{"formula": "(allyl)(cyclopentadienyl)palladium adsorbed on bare Cu(111)", "case": "not dissociated, surface concentration 1.14E14 cm-2", "xc": "rev-vdW-DF2", "remark": "partly dissociated, with a bond stretched by over 18%", "min. d(Pd–Cu), adsorbate Pd to surface Cu [Å]": 2.49}
{"formula": "amorphous In-Zn-O with In:Zn = 1:3", "case": "Zn atom (neighbours O at 1.92, 2.02 and 2.03 Å; H at 1.64 Å; nearest metal Zn at 2.74 Å; 1.64 Å from the defect) at interstitial H (charge -1; as H on metal; nearest metals Zn at 1.6 Å, Zn at 1.7 Å, Zn at 2.7 Å, In at 2.9 Å and Zn at 3.2 Å)", "xc": "r2SCAN meta-GGA", "remark": "not checked against measurements; a learned potential made the glass; usually not the lowest form at this charge; includes a lasting rearrangement of the glass; without the cell's charged background, about 0.2 eV higher per unit of positive charge; with the core hole its sign may differ", "initial-state ΔBE(Zn 1s) vs. the Zn mean in the defect-free film [eV]": 0.50, "initial-state chemical shift of the Zn 1s XPS binding energy from the same atom's defect-free value [eV]": 0.11}
{"formula": "amorphous phase of In-Ga-Zn-O with 2:3:1 cation stoichiometry", "case": "O atom (neighbours Ga at 1.85 Å (which has 4 O), In at 2.19 Å (6 O), In at 2.43 Å (5 O), In at 2.50 Å (6 O); 2.85 Å from the defect) at interstitial H (charge -1; as H on metal; nearest metals In at 1.7 Å, In at 3.0 Å, Ga at 3.1 Å, Ga at 3.3 Å and Ga at 3.6 Å)", "xc": "HSE06 ΔSCF on r²SCAN geometries", "remark": "not checked against measurements; a learned potential made the glass; usually not the lowest form at this charge; without the cell's charged background, about 0.2 eV higher per unit of positive charge", "O 1s XPS binding energy shift vs. the mean over O atoms in the defect-free film [eV]": -0.33}
{"formula": "B3 aluminium arsenide", "case": "O on the As site adjacent to an Al vacancy, charge 0, C3v symmetry, local vibrational mode: the 3rd highest of 5, mostly of atoms other than the defect's O, 2-fold degenerate, in a phonon gap", "xc": "r2SCAN meta-GGA", "remark": "the ground state's spin is unsure", "fraction of the mode's kinetic energy on a nearby Al atom (4th largest contribution among 4 such atoms)": 0.04}
{"formula": "Ge-doped GaSb (F-43m, 5.5×10²⁰ cm⁻³, 3.12% of Sb sites substituted)", "case": "ordered neutral dopants, r2SCAN+rVV10 lattice parameters of the pristine host, spin-orbit coupling neglected", "xc": "LAK on r²SCAN geometries", "remark": "not checked against measurements", "dopant scattering strength for holes 0.30 eV from the band edge at scattering vector 0.52 Å⁻¹, as rms matrix element times cell volume [eV Å³]": 31}
{"formula": "bare Pt(111)", "case": "ordered monolayer of the alcohol C12H26O (R-OH → RO* + ½ H2, R = dodecyl), 5 molecules per nm², 1 per cell", "xc": "BEEF-vdW on rev-vdW-DF2 geometries", "remark": "this kind of calculation missed its lab check; such changes were mostly too negative", "work function shift ΔΦ on coating [eV]": -1.10}
{"formula": "amorphous In-Zn-O with In:Zn = 5:1", "case": "O atom (bonded to 2 In and 1 Zn; to 3 In and 1 Zn without the defect; 3.69 Å from the defect) at interstitial H (charge -1; as a hydroxyl; nearest metals Zn at 2.4 Å, Zn at 2.4 Å, Zn at 2.5 Å, In at 2.5 Å and In at 3.1 Å)", "xc": "HSE06 on r²SCAN geometries", "remark": "such values missed their lab check; a learned potential made the glass; metals trap two of the electrons, and in HSE06 such forms are almost never as stable as charge +1; includes a lasting rearrangement of the glass", "¹⁷O NMR quadrupolar coupling parameter C_Q [MHz]": -5.53}
{"formula": "amorphous Ga-Zn-O with Ga:Zn = 1:2", "case": "Ga atom (bonded to 5 O; 3.60 Å from the defect) at interstitial H (charge -1; as H on metal; nearest metals Zn at 1.6 Å, Zn at 1.7 Å, Zn at 2.3 Å, Zn at 2.5 Å and Ga at 2.9 Å)", "xc": "LAK on r²SCAN geometries", "remark": "such values missed their lab check; a learned potential made the glass; usually not the lowest form at this charge; the sign means little, as η is near 1", "C_Q(⁷¹Ga) [MHz]": -25.9}
{"formula": "α-quartz GeO2", "sg": "P3121", "case": "Mg on Ge's site, net spin 0 μB at charge 0 and 1 μB at charge -1, in a metastable form at charge -1", "xc": "HSE06 hybrid DFT", "remark": "it has rearranged away from the named sites", "mass-weighted lattice relaxation ΔQ between the 0 and -1 charge states [amu^½ Å]": 6.19, "max. atomic displacement, 0/-1 [Å]": 0.83}
{"formula": "m-zirconium oxide", "case": "Sr on the Zr site adjacent to Ta on the Zr site, charge -2, spin 1/2, about C1 symmetry, nucleus: Zr with 7 O at 1.99 to 2.32 Å, 3.92 Å from the atom with the most spin", "xc": "PBEsol on HSE06 geometries", "remark": "hardly checked against measurements for such a metal; the isotropic part lacks core polarization", "axial hyperfine parameter b of ⁹¹Zr (defined by A∥ = a + 2b) [MHz]": 1.93}
{"formula": "hydroxyl-terminated wurtzite ZnO(0001) with bridging OH at a surface density of 5.6 nm⁻²", "case": "Cl atom (in AlCl2; bonded to Al) of reacted AlCl3 (split into AlCl2 (on O and Zn) and Cl (on Zn)), coverage 0.92 × 10¹⁴ cm⁻²", "xc": "r²SCAN+rVV10", "remark": "the slab has an unscreened polarization field; other products may be lower", "r(Cl-Al) [Å]": 2.10, "height along the surface normal, measured from the adsorbate-free slab's topmost heavy atom [Å]": 3.5}
{"formula": "amorphous phase of In-Ga-Zn-O with 1:3:6 cation stoichiometry", "case": "O atom (neighbours Ga at 1.86 Å (which has 4 O), Ga at 1.90 Å (4 O), Zn at 2.05 Å (4 O), Zn at 2.10 Å (4 O)), defect-free quenched configuration #8", "xc": "r²SCAN ΔSCF", "remark": "not checked against measurements; a learned potential made the glass", "O 1s XPS binding energy shift vs. the mean over O atoms in the defect-free film [eV]": 1.30}